Calculated properties

r²SCAN gives an O atom (bonded to 2 Ga and 1 Zn; 2.85 Å from the defect) at interstitial H (charge +1; as a hydroxyl; nearest metals In at 2.4 Å, Zn at 2.5 Å, Zn at 2.6 Å, In at 2.6 Å and Ga at 2.7 Å) in non-crystalline InGaZnO4 (remark: not checked against measurements; a learned potential made the glass; without the cell's charged background, about 0.2 eV higher per unit of positive charge; with the core hole its sign may differ) an O 1s binding energy shift without final-state effects, relative to the O average in the defect-free film of -0.15 eV and an initial-state O 1s core-level shift (CLS) from the same atom's binding energy in the pristine structure of 0.08 eV.